B2GP-PLYP-D3(BJ)//ωB97X-D3(BJ) predicts that electron-impact dissociative attachment of RuOBr₂ gas forming RuOBr and Br⁻ (remark: not checked against measurements; a ground state's spin is unsure) has a thermodynamic threshold (T = 0 K) of 0.08 eV.